## amorphous In-Ga-Zn oxide (In:Ga:Zn = 1:2:1), Ga atom (neighbours O at 1.83, 1.86 and 1.92 Å; H at 1.54 Å; nearest metal In at 3.09 Å; 1.54 Å from the defect) at an O vacancy holding two H (charge 0; as two H on metals; the missing O was bonded to 2 Ga and 1 Zn; nearest metals Ga at 1.7 Å, Zn at 2.6 Å, Ga at 2.6 Å, Ga at 3.1 Å and Ga at 3.1 Å)
LAK ΔSCF on r2SCAN geometries results
remark: not checked against measurements; a learned potential made the glass; includes a lasting rearrangement of the glass
ΔEB(Ga 2p) with respect to the pristine-film Ga average: 0.16 eV

## amorphous InGaO_x (In/Ga = 1/5), Ga atom (neighbours O at 1.80, 1.81, 2.03 and 2.03 Å; nearest metal Ga at 2.76 Å; 2.16 Å from the defect) at an O vacancy (charge +2; the missing O was bonded to 3 Ga; nearest metals Ga at 2.2 Å, Ga at 2.3 Å, Ga at 2.3 Å, Ga at 3.4 Å and In at 3.4 Å)
r2SCAN ΔSCF results
remark: not checked against measurements; a learned potential made the glass; without the cell's charged background, about 0.2 eV higher per unit of positive charge
ΔEB(Ga 2p) with respect to the pristine-film Ga average: 0.57 eV

## monoclinic gallia, Ag on the Ga site, charge +2, on the Ga site with 6 O at 1.94 to 2.07 Å, atom: Ga with 4 O at 1.83 to 1.89 Å, 3.4 Å from the defect
r2SCAN ΔSCF results
remark: such values missed their lab check, which had only other elements; less sure, as charge may have moved towards the hole
ΔEB(Ga 2p) relative to the same site in the perfect lattice: 0.68 eV
ΔEB(Ga 2p) relative to the perfect-crystal Ga site average: 0.72 eV
final-state term of the Ga 2p CLS (referenced to the equivalent site in the defect-free bulk): -0.14 eV

## gallium(III) nitride, vacancy-In pair (V_N–In_Ga), charge +3, atom: Ga with 3 N at 1.87 to 1.88 Å, 2.3 Å from the defect
PBEsol ΔSCF on r2SCAN geometries results
remark: such values missed their lab check, which had only other elements
Ga 2p core-level binding energy shift from the defect-free crystal: 1.87 eV

## amorphous InGaZnO4 of low density (4.75 g/cm³), metal with a share of the trapped electrons at interstitial H (charge -1; with two electrons trapped on metals)
HSE06 ΔSCF on r2SCAN geometries results
remark: not checked against measurements; a learned potential made the glass; without the cell's charged background, about 0.2 eV higher per unit of positive charge; some sites may ionize in a larger cell; some sites aren't minima in HSE06; most sites include a lasting rearrangement of the glass; most sites are probably less stable than at charge +1
Ga 2p core-level shift (CLS) averaged over 6 Ga sites and referenced to the mean Ga binding energy in the defect-free film: -0.84 eV
Ga 2p BE shift vs. the defect-free film's Ga mean (lowest of 6 Ga sites): -1.18 eV
XPS binding-energy shift of Ga 2p from the gallium average in the defect-free film (highest value among 6 sites where the probed atom is Ga): -0.59 eV

## amorphous GaZnO_x (Ga/Zn = 2/1), Ga atom (with a share of the trapped electrons; neighbours O at 1.84, 1.92 and 1.99 Å; nearest metal Ga at 2.52 Å; 3.95 Å from the defect) at interstitial H (charge -1; as a hydroxyl; nearest metals Ga at 2.4 Å, Ga at 2.5 Å, Ga at 2.6 Å, Ga at 2.8 Å and Zn at 3.0 Å)
HSE06 ΔSCF on r2SCAN geometries results
remark: not checked against measurements; a learned potential made the glass; metals trap two of the electrons; includes a lasting rearrangement of the glass; without the cell's charged background, about 0.2 eV higher per unit of positive charge
ΔEB(Ga 2p) with respect to the pristine-film Ga average: -0.31 eV

## a-InGaZnO (In:Ga:Zn = 3:2:1), Ga atom (with a share of the trapped electrons; neighbours O at 1.86, 1.89 and 1.92 Å; nearest metal In at 2.62 Å; 2.09 Å from the defect) at an O vacancy holding one H (charge -1; as H on metal; the missing O was bonded to 2 In, 1 Ga and 1 Zn; nearest metals Ga at 2.1 Å, In at 2.1 Å, Zn at 2.5 Å, In at 2.5 Å and In at 3.6 Å)
r2SCAN ΔSCF results
remark: not checked against measurements; a learned potential made the glass; metals trap two of the electrons, and in HSE06 such forms are almost never as stable as charge +1; includes a lasting rearrangement of the glass; without the cell's charged background, about 0.2 eV higher per unit of positive charge
ΔEB(Ga 2p) with respect to the pristine-film Ga average: -0.21 eV

## a-InGaZnO (In:Ga:Zn = 1:4:1), metal with a share of the trapped electrons at an O vacancy holding one H (charge -1; with two electrons trapped on metals)
LAK ΔSCF on r2SCAN geometries results
remark: not checked against measurements; a learned potential made the glass; without the cell's charged background, about 0.2 eV higher per unit of positive charge; some sites may ionize in a larger cell; some sites include a lasting rearrangement of the glass; most sites are probably less stable than at charge +1
Ga 2p core-level shift (CLS) averaged over 31 Ga sites and referenced to the mean Ga binding energy in the defect-free film: -0.62 eV
Ga 2p BE shift vs. the defect-free film's Ga mean (lowest of 31 Ga sites): -1.30 eV
XPS binding-energy shift of Ga 2p from the gallium average in the defect-free film (highest value among 31 sites where the probed atom is Ga): 0.18 eV
ΔEB(Ga 2p) relative to the Ga average in the defect-free film (mean of the 23 sites coordinated to 3 O): -0.62 eV
ΔEB(Ga 2p) relative to the Ga average in the defect-free film (mean of the 4 sites coordinated to 4 O): -0.54 eV
In 3d core-level shift (CLS) averaged over 11 In sites and referenced to the mean In binding energy in the defect-free film: -0.58 eV

## amorphous InGaO_x (In/Ga = 1/1), Ga atom (neighbours O at 1.81, 1.83, 1.84 and 1.89 Å; nearest metal In at 2.97 Å; 2.3 Å from the defect) at an O vacancy (charge +2; the missing O was bonded to 1 In and 2 Ga; nearest metals Ga at 2.2 Å, Ga at 2.3 Å, In at 2.5 Å, Ga at 2.8 Å and Ga at 3.6 Å)
r2SCAN ΔSCF results
remark: not checked against measurements; a learned potential made the glass; without the cell's charged background, about 0.2 eV higher per unit of positive charge
ΔEB(Ga 2p) with respect to the pristine-film Ga average: 0.76 eV

## amorphous Ga-Zn oxide (Ga:Zn = 5:1), Ga atom (with a share of the trapped electrons; neighbours O at 1.89, 1.93 and 1.96 Å; H at 2.13 Å; nearest metal Ga at 2.51 Å; 1.59 Å from the defect) at an O vacancy holding one H (charge -1; as H on metal; the missing O was bonded to 3 Ga; nearest metals Ga at 1.6 Å, Ga at 2.1 Å, Ga at 2.2 Å, Zn at 3.2 Å and Ga at 3.6 Å)
HSE06 ΔSCF on r2SCAN geometries results
remark: not checked against measurements; a learned potential made the glass; metals trap two of the electrons; without the cell's charged background, about 0.2 eV higher per unit of positive charge
ΔEB(Ga 2p) with respect to the pristine-film Ga average: -0.26 eV

## SiO2 on polar-face GaN, Ga atom (bonded to 3 N at 1.98 to 2.02 Å; 3.0 Å from the defect's centre; 0.6 Å into the GaN from the interface at the Ga face (0001) of GaN) at an O vacancy with added F (charge 0; spin moment 1 μB; 1.0 Å into the amorphous SiO2 from the interface at the Ga face (0001) of GaN) in a stack
HSE06 ΔSCF results
remark: atoms' shifts narrowly missed their lab check; one small model of the interface; the mean of any spin-split line
Ga 2p CLS vs. the mean BE in the defect-free GaN interior: -0.23 eV

## amorphous InGaO_x (In/Ga = 1/2), Ga atom (with a share of the trapped electrons; neighbours O at 1.85, 1.93 and 2.02 Å; nearest metal Ga at 2.47 Å; 1.75 Å from the defect) at an O vacancy holding one H (charge -1; as H on metal; the missing O was bonded to 2 Ga; nearest metals Ga at 1.4 Å, Ga at 1.7 Å, Ga at 2.6 Å, In at 2.9 Å and In at 3.5 Å)
HSE06 ΔSCF on r2SCAN geometries results
remark: not checked against measurements; a learned potential made the glass; metals trap two of the electrons, and in HSE06 such forms are almost never as stable as charge +1; without the cell's charged background, about 0.2 eV higher per unit of positive charge
ΔEB(Ga 2p) with respect to the pristine-film Ga average: -0.55 eV

## a-InGaZnO (In:Ga:Zn = 2:3:1), Ga atom (neighbours O at 1.82, 1.85, 1.88 and 1.88 Å; nearest metal Ga at 3.06 Å; 2.41 Å from the defect) at interstitial H (charge +1; as a hydroxyl; nearest metals Ga at 2.4 Å, Ga at 2.6 Å, In at 2.7 Å, Ga at 2.8 Å and Ga at 3.0 Å)
HSE06 ΔSCF on r2SCAN geometries results
remark: not checked against measurements; a learned potential made the glass; without the cell's charged background, about 0.2 eV higher per unit of positive charge
ΔEB(Ga 2p) with respect to the pristine-film Ga average: 0.38 eV